{"formula": "γ-In2Se3(10-10) surface", "case": "Se-terminated, with In2Se3 beneath, from the bulk band edges", "measured": "In2Se3 (α): electron affinity 3.6 eV (nanostructure, 57 nm thick nanosheet)", "xc": "r2SCAN+rVV10", "electron affinity [eV]": 4.54}
{"formula": "NiSb2F8(001) surface", "sg": "C2/c", "case": "F-terminated, with F beneath, from the bulk band edges", "xc": "HSE06", "electron affinity [eV]": 2.87}
{"formula": "Sr3Cu2Ga4", "sg": "C2/m", "case": "(001) surface, ending in Ga over Sr", "xc": "r2SCAN", "work function [eV]": 3.34}
{"formula": "beta-Si3N4", "sg": "P63/m", "case": "P_{Si}-H_{i} pair", "xc": "HSE06", "remark": "some electrons of P_Si–H_i(-4) may be the host's own; P_Si–H_i(-4) may not be converged", "net spin moment (charge -4) [μB]": 0}